DFT results

* CHC(C)O* on Ir(100): rev-vdW-DF2 shortest bond from adsorbate C to surface Ir 1.92 Å, longest C-C bond length within the adsorbate 1.51 Å, C-H bond length within the adsorbate 1.10 Å, C-O bond length within the adsorbate 1.21 Å